{"compound": "the aqueous cleavage of the Si-N bond of Si(NH2)F2-NHSiH3 (a cluster model of silicon nitride) by water (helped by H3PO4)", "system": "3 further explicit waters, etchant at 1 mol/L, associative path", "method": "LC-ωPBE-D3(BJ)/SMD//B3LYP-D4", "remark": "this method missed its lab check", "free energy of the seventh intermediate, an adduct, with respect to the isolated reactants at 25 °C [kJ/mol]": -64.3, "Gibbs energy of the eighth transition state relative to the separated reactants (Si-N breaks, 25 °C) [kJ/mol]": -10.8, "ΔG of the product complex vs. separated reactants (25 °C) [kJ/mol]": -66.8}